Computed values

LiAl(SeO4)2 [C2] by DFT-r2SCAN -> magnetic moment 0.0 μB per atom